| Formula | Space group | Functional | Result |
|---|---|---|---|
| Zr2AgAl | I4/mmm | MACE-MPA-0 (machine-learned potential) | c44 73.91 GPa; Poisson's ratio ν_H in the Hill approximation 0.318; polycrystalline P-wave velocity 4.998 km/s; transverse elastic wave velocity in the polycrystal 2.583 km/s; Debye temperature from elastic constants 320.3 K |
| ordered Sn0.0625Si0.4375Ge0.5 | #156 | SevenNet-0 (machine-learned potential) | c44 27.47 GPa; Poisson's ratio ν_H in the Hill approximation 0.320; H_V (empirical estimate) 4.483 GPa |
| MoTa2O6 | #136 | PET-MAD-S 1.6 (machine-learned potential) | c44 105.1 GPa; Poisson's ratio ν_H in the Hill approximation 0.293 |
| Al6Ag | #166 | PET-MAD-S 1.6 (machine-learned potential) | c44 35.52 GPa; Poisson's ratio ν_H in the Hill approximation 0.322; polycrystalline P-wave velocity 5.886 km/s; transverse elastic wave velocity in the polycrystal 3.017 km/s; Debye temperature from elastic constants 398.3 K |